HgZnTe2 (P63mc), Ga substituting for Zn, 1 in 8 by DFT (LDA) (remark: doubtful: it includes the strain energy of another functional's geometry) → ΔE_sub 0.8 eV
hexagonal GeNi₂ (P6̄2m), arsenic on the germanium site (site 1 of 2), 1 in 9 by r2SCAN+rVV10+SOC → ΔE_sub 0.0 eV
Mg3Cd3SSe5 (Cm), Bi substituting for Mg (site 2 of 3), 1 in 9 by DFT (PBEsol) → ΔE_sub 3.3 eV
Th3P4-type As₄Pa₃, antimony on the arsenic site, 1 in 16 by DFT (r2SCAN) → ΔE_sub 1.3 eV